Calculated properties

| Compound | Symmetry | System | Theory | Energy of adsorption of OH from the D4-corrected HSE06 hybrid functional [eV] |
|---|---|---|---|---|
| hexagonal YInO₃ (yttrium indium oxide) | P6₃cm | (112̄0)-oriented surface, slab: large | the study of adsorption in HSE06+D4 (starting from r2SCAN's structures) | 1.38 |
| monoclinic CuZnGeO₄(010) slab | P2₁/c | - | the study of adsorption in HSE06+D4 (starting from r2SCAN's structures) | 1.45 |
| orthorhombic CuCdGeO₄(010) slab | Pnma | - | the study of adsorption in HSE06+D4 (starting from r2SCAN's structures) | 1.37 |
| orthorhombic cesium niobium oxide CsNb₃O₈(010) slab | Cmcm | - | the study of adsorption in HSE06+D4 (starting from r2SCAN's structures) | 2.43 |